| Crystal | Space group | Theory | Mean atomic volume [Å^3/atom] |
|---|---|---|---|
| Zr13Ta3N16 | Pm-3m | r²SCAN | 11.8 |
| B₂Ba₂C₃Ca₃N₄ | Fmmm | r²SCAN | 15.8 |